Calculated properties

Calculations on a surface O atom (bonded to 2 H and 2 La; donating an H bond to F, donating an H bond to O; 0.2 Å above the adsorbate-free surface's top heavy atom) beside the adsorbed product of the step O-H* + WF6 → O-WF5* + HF on hexagonal La2O3(0001) hydroxylated to 10.0 OH groups/nm² (coverage = 0.83/nm2) with r2SCAN ΔSCF on r2SCAN+rVV10 geometries (remark: its lab check passed, but had no case like this; one of several forms of this termination; the surface is metastable, as it has a lower form; the product may have lower forms; a little less sure, as it converged slowly) yield an O 1s core ionization energy (relative to the vacuum level of the surface with no adsorbate, calibrated using one experimental peak) of 536.14 eV.